First-principles data

At the HISS level, a tellurium substitutional on oxygen (TeO) in baddeleyite-type HfO2 (O site with Hf coordination number 3 and average bond distance 2.08 Å, supercell moment 1 μB for charge +3, 0 μB for charge +2, metastable atomic arrangement for charge +3) (remark: it has rearranged away from the named sites; one charge is never the lowest (negative U); the host also self-traps holes; such barriers missed their lab check, and real ones can be far lower) shows a classical hole capture barrier at charge +2 from the configuration coordinate diagram of 0.50 eV and a Marcus barrier for valence-band hole capture by the +2 charge state of 0.39 eV.